Co2NiGa [P4/mmm] by DFT-HSE06 => softest optical mode frequency at q = 0 (negative if unstable) 156.5 cm^-1
TaPd7 [C2/m] by GFN1-xTB (tight binding) => softest optical mode frequency at q = 0 (negative if unstable) 82.56 cm^-1
C18H16S2 [P2_1/c], under 1.5 GPa pressure by rVV10 => softest optical mode frequency at q = 0 (negative if unstable) 43.29 cm^-1
C16H22O8 [P-1], at 3 GPa by r2SCAN+D3(BJ) => softest optical mode frequency at q = 0 (negative if unstable) 73.37 cm^-1
Ca2InAgTe4 [P2/m] by PET-MAD-S 1.6 (machine-learned potential) => softest optical mode frequency at q = 0 (negative if unstable) 32.22 cm^-1
PtCu15 [P-6m2] by DFT-PBEsol => softest optical mode frequency at q = 0 (negative if unstable) 67.42 cm^-1
ScSbSe3, sheet, +1.6% biaxial strain in its plane by PET-OMAD-S (machine-learned potential) => softest optical mode frequency at q = 0 (negative if unstable) 53.50 cm^-1
C6H14O5 [C2], under 1.5 GPa pressure by PET-OMat-S+D3(BJ) (machine-learned potential) => softest optical mode frequency at q = 0 (negative if unstable) 114.0 cm^-1
RhPt3Pd2 [P4/mmm] by MACE-MPA-0 (machine-learned potential) => softest optical mode frequency at q = 0 (negative if unstable) 58.75 cm^-1
Hf2MgC [Cmcm] by PET-OMAD-S (machine-learned potential) => softest optical mode frequency at q = 0 (negative if unstable) -61.23 cm^-1
MgHgSn2As4 [I-4] by MACE-MPA-0 (machine-learned potential) => softest optical mode frequency at q = 0 (negative if unstable) 19.60 cm^-1
MgZrCu [P4/nmm] by DFT-HSE06 => softest optical mode frequency at q = 0 (negative if unstable) 98.11 cm^-1